With DFT-r2SCAN, we obtain for an O atom (neighbours Ga at 1.86 Å (which has 4 O), Ga at 1.90 Å (5 O), Ga at 2.04 Å (5 O); 3.81 Å from the defect) at an O vacancy (charge 0; the missing O was bonded to 3 Ga; nearest metals Ga at 1.4 Å, Ga at 1.6 Å, Ga at 2.3 Å, Zn at 3.2 Å and Ga at 3.3 Å) in Ga-Zn-O in the amorphous phase (Ga:Zn at. ratio 2:1) (remark: such values missed their lab check; a learned potential made the glass) a nuclear quadrupole coupling constant C_Q of ¹⁷O of 4.69 MHz and a η (EFG) of 0.41.
Calculations on an O atom (bonded to 1 In and 2 Ga at 1.82 to 2.10 Å) in In-Ga-O in the amorphous phase (In:Ga at. ratio 1:5) (melt-quench model no. 1, without defects) with r2SCAN with semicore states (remark: such values missed their lab check; a learned potential made the glass) yield a nuclear quadrupole coupling constant C_Q of ¹⁷O of 4.84 MHz.
With HSE06 on r2SCAN geometries, we obtain for an O atom (bonded to 1 In, 2 Ga and 1 Zn; 3.53 Å from the defect) at interstitial H (charge -1; as a hydroxyl; nearest metals Zn at 2.5 Å, Ga at 2.7 Å, Ga at 2.8 Å, Zn at 2.8 Å and In at 2.9 Å) in amorphous InGaZnO<sub>4</sub> generated with a cooling rate of 3 K/ps (remark: such values missed their lab check; a learned potential made the glass; metals trap two of the electrons, and in HSE06 such forms are almost never as stable as charge +1) a nuclear quadrupole coupling constant C_Q of ¹⁷O of 3.02 MHz.
With DFT-r2SCAN, we obtain for an O atom (bonded to 3 In at 2.10 to 2.12 Å) in In<sub>2</sub>O<sub>3</sub> in the amorphous phase (melt-quench model no. 4, without defects) (remark: such values missed their lab check; a learned potential made the glass) a nuclear quadrupole coupling constant C_Q of ¹⁷O of 4.89 MHz and a η (EFG) of 0.20.
With DFT-r2SCAN, we obtain for an O atom (bonded to 2 In and 1 Ga at 1.88 to 2.17 Å) in amorphous In-Ga-Zn oxide (In:Ga:Zn = 3:1:2) (defect-free, quenched sample 1) (remark: such values missed their lab check; a learned potential made the glass) a nuclear quadrupole coupling constant C_Q of ¹⁷O of 4.85 MHz and a η (EFG) of 0.56.
With DFT-r2SCAN, we obtain for an O atom (bonded to 1 In and 2 Zn; to 1 In and 3 Zn without the defect; 2.77 Å from the defect) at an O vacancy (charge +2; the missing O was bonded to 3 In and 1 Zn; nearest metals Zn at 2.1 Å, In at 2.4 Å, In at 2.6 Å, In at 2.7 Å and Zn at 2.8 Å) in In-Zn-O in the amorphous phase (In:Zn at. ratio 1:1) (remark: such values missed their lab check; a learned potential made the glass) a nuclear quadrupole coupling constant C_Q of ¹⁷O of 3.31 MHz and a η (EFG) of 0.40.
With DFT-r2SCAN, we obtain for an O atom (bonded to 2 In, 1 Ga and 1 Zn; 2.68 Å from the defect) at an O vacancy (charge +2; the missing O was bonded to 1 In and 2 Ga; nearest metals In at 2.1 Å, Ga at 2.6 Å, Ga at 2.7 Å, Zn at 3.2 Å and In at 3.3 Å) in amorphous In-Ga-Zn-O (In:Ga:Zn = 2:1:1) (remark: such values missed their lab check; a learned potential made the glass) a nuclear quadrupole coupling constant C_Q of ¹⁷O of -2.73 MHz and a η (EFG) of 0.21.
With HSE06 on r2SCAN geometries, we obtain for an O atom (bonded to 1 Ga and 3 Zn; 3.10 Å from the defect) at an O vacancy holding one H (charge -1; as H on metal; the missing O was bonded to 1 Ga and 3 Zn; nearest metals Ga at 1.7 Å, Zn at 2.0 Å, Zn at 2.5 Å, Zn at 2.6 Å and Zn at 3.3 Å) in amorphous In-Ga-Zn-O (In:Ga:Zn = 1:1:4) (remark: such values missed their lab check; a learned potential made the glass; it may ionize in a larger cell; metals trap two of the electrons, and in HSE06 such forms are almost never as stable as charge +1; includes a lasting rearrangement of the glass) a nuclear quadrupole coupling constant C_Q of ¹⁷O of -2.32 MHz.
Calculations on an O atom (bonded to 3 Ga at 1.81 to 1.90 Å) (the higher in coupling of 2 such) in Ga<sub>2</sub>O<sub>3</sub> in the amorphous phase (melt-quench model no. 1, without defects) with HSE06 on r2SCAN geometries (remark: such values missed their lab check; a learned potential made the glass) yield a nuclear quadrupole coupling constant C_Q of ¹⁷O of 6.29 MHz.
Calculations on an O atom (bonded to 4 In at 2.10 to 2.46 Å) in In-Zn-O in the amorphous phase (In:Zn at. ratio 5:1) (melt-quench model no. 2, without defects) with DFT-r2SCAN (remark: such values missed their lab check; a learned potential made the glass) yield a nuclear quadrupole coupling constant C_Q of ¹⁷O of -1.86 MHz and a η (EFG) of 0.50.
Calculations on an O atom (bonded to 3 In; 3.09 Å from the defect) at an O vacancy (charge 0; the missing O was bonded to 1 In and 2 Ga; nearest metals Ga at 2.0 Å, In at 2.1 Å, Ga at 2.3 Å, In at 2.4 Å and In at 3.2 Å) in In-Ga-O in the amorphous phase (In:Ga at. ratio 2:1) with LAK on r2SCAN geometries (remark: such values missed their lab check; a learned potential made the glass) yield a nuclear quadrupole coupling constant C_Q of ¹⁷O of 3.91 MHz.
Calculations on an O atom (bonded to 3 Ga; 2.48 Å from the defect) at interstitial H (charge -1; as H on metal; nearest metals Ga at 1.5 Å, Ga at 2.7 Å, In at 2.8 Å, Ga at 3.0 Å and Ga at 3.0 Å) in amorphous In-Ga-Zn-O (In:Ga:Zn = 1:2:1) with LAK on r2SCAN geometries (remark: such values missed their lab check; a learned potential made the glass; usually not the lowest form at this charge; includes a lasting rearrangement of the glass) yield a nuclear quadrupole coupling constant C_Q of ¹⁷O of 6.26 MHz.
With HSE06 on r2SCAN geometries, we obtain for an O atom (bonded to 3 In and 1 Zn; 3.95 Å from the defect) at interstitial H (charge +1; as a hydroxyl; nearest metals Zn at 2.2 Å, In at 2.5 Å, In at 2.6 Å, In at 2.7 Å and In at 2.9 Å) in amorphous In-Ga-Zn oxide (In:Ga:Zn = 10:1:1) (remark: such values missed their lab check; a learned potential made the glass) a nuclear quadrupole coupling constant C_Q of ¹⁷O of 2.14 MHz.
Calculations on an O atom (bonded to 2 Ga and 1 Zn; 3.44 Å from the defect) at an O vacancy holding two H (charge +2; as one H on metal and a hydroxyl; the missing O was bonded to 2 Ga and 1 Zn; nearest metals Ga at 1.4 Å, Zn at 1.9 Å, Ga at 2.3 Å, Zn at 3.6 Å and Zn at 3.6 Å) in Ga-Zn-O in the amorphous phase (Ga:Zn at. ratio 1:5) with DFT-r2SCAN (remark: such values missed their lab check; a learned potential made the glass; includes a lasting rearrangement of the glass) yield a nuclear quadrupole coupling constant C_Q of ¹⁷O of 5.84 MHz and a η (EFG) of 0.48.
Calculations on an O atom (bonded to 2 In and 2 Zn at 1.98 to 2.27 Å) in amorphous In-Ga-Zn oxide (In:Ga:Zn = 4:2:3) (defect-free, quenched sample 6) with r2SCAN with semicore states (remark: such values missed their lab check; a learned potential made the glass) yield a nuclear quadrupole coupling constant C_Q of ¹⁷O of -2.50 MHz.
Calculations on an O atom (bonded to 1 In and 2 Ga; 3.93 Å from the defect) at an O vacancy holding one H (charge +1; as H on metal; the missing O was bonded to 2 In and 1 Ga; nearest metals Ga at 1.7 Å, In at 2.1 Å, In at 3.3 Å, In at 3.5 Å and Ga at 3.6 Å) in amorphous In-Ga-Zn-O (In:Ga:Zn = 2:3:1) with LAK on r2SCAN geometries (remark: such values missed their lab check; a learned potential made the glass) yield a nuclear quadrupole coupling constant C_Q of ¹⁷O of 5.42 MHz.
With LAK on r2SCAN geometries, we obtain for an O atom (bonded to 3 In and 1 Zn at 1.96 to 2.32 Å) in amorphous In-Ga-Zn-O (In:Ga:Zn = 3:1:1) (melt-quench model no. 3, without defects) (remark: such values missed their lab check; a learned potential made the glass) a nuclear quadrupole coupling constant C_Q of ¹⁷O of -1.94 MHz.
With LAK on r2SCAN geometries, we obtain for an O atom (bonded to 4 Zn at 1.94 to 2.01 Å) in amorphous In-Ga-Zn-O (In:Ga:Zn = 1:1:2) (melt-quench model no. 3, without defects) (remark: such values missed their lab check; a learned potential made the glass; the sign means little, as η is near 1) a nuclear quadrupole coupling constant C_Q of ¹⁷O of -1.62 MHz.
With HSE06 on r2SCAN geometries, we obtain for an O atom (bonded to 4 In; 3.27 Å from the defect) at an O vacancy holding two H (charge +2; as one H on metal and a hydroxyl; the missing O was bonded to 3 In; nearest metals In at 1.8 Å, In at 2.2 Å, In at 2.3 Å, In at 3.7 Å and In at 3.7 Å) in In-Ga-O in the amorphous phase (In:Ga at. ratio 3:1) (remark: such values missed their lab check; a learned potential made the glass; the sign means little, as η is near 1) a nuclear quadrupole coupling constant C_Q of ¹⁷O of -0.67 MHz.
With HSE06 on r2SCAN geometries, we obtain for an O atom (bonded to 2 Ga and 1 Zn; to 2 Ga and 2 Zn without the defect; 2.78 Å from the defect) at an O vacancy holding two H (charge +2; as one H on metal and a hydroxyl; the missing O was bonded to 1 Ga and 3 Zn; nearest metals Ga at 1.7 Å, Zn at 2.1 Å, Zn at 2.2 Å, Zn at 2.7 Å and Ga at 3.0 Å) in amorphous In-Ga-Zn oxide (In:Ga:Zn = 1:3:2) (remark: such values missed their lab check; a learned potential made the glass; includes a lasting rearrangement of the glass) a nuclear quadrupole coupling constant C_Q of ¹⁷O of 5.26 MHz.
Calculations on an O atom (bonded to 1 In and 3 Zn; 2.65 Å from the defect) at interstitial H (charge -1; as H on metal; nearest metals Zn at 1.7 Å, Zn at 1.8 Å, In at 2.7 Å, Zn at 2.7 Å and Zn at 2.9 Å) in In-Zn-O in the amorphous phase (In:Zn at. ratio 1:3) with LAK on r2SCAN geometries (remark: such values missed their lab check; a learned potential made the glass; usually not the lowest form at this charge) yield a nuclear quadrupole coupling constant C_Q of ¹⁷O of 1.66 MHz.
Calculations on an O atom (bonded to 1 In and 2 Ga; 2.15 Å from the defect) at an O vacancy (charge +2; the missing O was bonded to 2 In and 2 Ga; nearest metals In at 2.1 Å, Ga at 2.4 Å, Ga at 2.5 Å, In at 2.5 Å and Ga at 3.6 Å) in amorphous In-Ga oxide (In:Ga = 1:2) with HSE06 on r2SCAN geometries (remark: such values missed their lab check; a learned potential made the glass) yield a nuclear quadrupole coupling constant C_Q of ¹⁷O of 6.41 MHz.
With DFT-r2SCAN, we obtain for an O atom (bonded to 3 In and 1 Zn at 2.14 to 2.19 Å) (the higher in coupling of 2 such) in amorphous In-Ga-Zn oxide (In:Ga:Zn = 4:1:1) (defect-free, quenched sample 2) (remark: such values missed their lab check; a learned potential made the glass) a nuclear quadrupole coupling constant C_Q of ¹⁷O of 3.34 MHz and a η (EFG) of 0.33.
Calculations on an O atom (bonded to 2 Ga and 1 Zn; 3.81 Å from the defect) at interstitial H (charge -1; as H on metal; nearest metals Zn at 1.7 Å, Zn at 1.7 Å, In at 2.7 Å, In at 3.2 Å and Zn at 3.4 Å) in amorphous In-Ga-Zn-O (In:Ga:Zn = 2:1:2) with LAK on r2SCAN geometries (remark: such values missed their lab check; a learned potential made the glass; usually not the lowest form at this charge) yield a nuclear quadrupole coupling constant C_Q of ¹⁷O of -4.58 MHz.
Calculations on an O atom (bonded to 1 In and 2 Ga at 1.88 to 2.11 Å) in amorphous In-Ga-Zn-O (In:Ga:Zn = 1:4:1) (melt-quench model no. 2, without defects) with r2SCAN with semicore states (remark: such values missed their lab check; a learned potential made the glass) yield a nuclear quadrupole coupling constant C_Q of ¹⁷O of 5.06 MHz.
Calculations on an O atom (bonded to 2 In and 2 Zn; 2.74 Å from the defect) at interstitial H (charge +1; as a hydroxyl; nearest metals Zn at 2.3 Å, In at 2.6 Å, In at 2.6 Å, Zn at 2.6 Å and In at 2.9 Å) in amorphous In-Zn oxide (In:Zn = 2:1) with LAK on r2SCAN geometries (remark: such values missed their lab check; a learned potential made the glass) yield a nuclear quadrupole coupling constant C_Q of ¹⁷O of 1.40 MHz.
With LAK on r2SCAN geometries, we obtain for an O atom (bonded to 1 In, 1 Ga and 1 Zn; 3.61 Å from the defect) at interstitial H (charge -1; as a hydroxyl; nearest metals Zn at 2.1 Å, In at 2.4 Å, Zn at 2.5 Å, Zn at 2.6 Å and Zn at 2.9 Å) in amorphous In-Ga-Zn oxide (In:Ga:Zn = 5:1:6) (remark: such values missed their lab check; a learned potential made the glass; the structure isn't a minimum in HSE06; it may ionize in a larger cell; metals trap two of the electrons, and in HSE06 such forms are almost never as stable as charge +1; includes a lasting rearrangement of the glass) a nuclear quadrupole coupling constant C_Q of ¹⁷O of 4.89 MHz.
Calculations on an O atom (bonded to 2 Ga and 1 Zn; 2.77 Å from the defect) at an O vacancy (charge +2; the missing O was bonded to 3 Ga; nearest metals Ga at 2.3 Å, Ga at 2.3 Å, Ga at 2.6 Å, Ga at 2.8 Å and Ga at 3.5 Å) in Ga-Zn-O in the amorphous phase (Ga:Zn at. ratio 5:1) with HSE06 on r2SCAN geometries (remark: such values missed their lab check; a learned potential made the glass) yield a nuclear quadrupole coupling constant C_Q of ¹⁷O of 5.46 MHz.
Calculations on an O atom (neighbours In at 2.14 Å (which has 5 O), In at 2.19 Å (6 O), In at 2.23 Å (6 O), In at 2.26 Å (6 O); 2.36 Å from the defect) at an O vacancy (charge +2; the missing O was bonded to 2 In and 1 Ga; nearest metals In at 2.1 Å, Ga at 2.5 Å, In at 2.6 Å, In at 3.2 Å and In at 3.3 Å) in In-Ga-O in the amorphous phase (In:Ga at. ratio 1:1) with LAK on r2SCAN geometries (remark: such values missed their lab check; a learned potential made the glass; includes a lasting rearrangement of the glass) yield a nuclear quadrupole coupling constant C_Q of ¹⁷O of -2.00 MHz and a η (EFG) of 0.17.
Calculations on an O atom (bonded to 4 Zn; 2.90 Å from the defect) at an O vacancy (charge 0; the missing O was bonded to 1 Ga and 3 Zn; nearest metals Ga at 1.6 Å, Zn at 1.8 Å, Zn at 2.5 Å, Zn at 2.7 Å and Ga at 3.6 Å) in Ga-Zn-O in the amorphous phase (Ga:Zn at. ratio 1:1) with LAK on r2SCAN geometries (remark: such values missed their lab check; a learned potential made the glass) yield a nuclear quadrupole coupling constant C_Q of ¹⁷O of -2.86 MHz.
Calculations on an O atom (neighbours Ga at 1.85 Å (which has 4 O), Zn at 1.94 Å (4 O), Zn at 2.08 Å (4 O), Zn at 2.24 Å (4 O); 2.65 Å from the defect) at interstitial H (charge -1; as H on metal; nearest metals Zn at 1.6 Å, Zn at 1.7 Å, Zn at 2.9 Å, Ga at 3.0 Å and Zn at 3.2 Å) in Ga-Zn-O in the amorphous phase (Ga:Zn at. ratio 1:2) with HSE06 on r2SCAN geometries (remark: such values missed their lab check; a learned potential made the glass; usually not the lowest form at this charge) yield a nuclear quadrupole coupling constant C_Q of ¹⁷O of -2.77 MHz and a η (EFG) of 0.59.